Simulation summary

GGA-PBEsol gives Re replacing Mo (Re_Mo) (next to 4 Mo and 4 W) in monoclinic ordered W0.625Mo0.375 [#12] (16.7% Re) a lattice constant a of 5.446 Å, a lattice constant b of 17.79 Å, a lattice constant c of 2.723 Å, a mean distance from the doped site to its 8 nearest neighbours of 2.720 Å and a change in volume per atom of -0.357 %.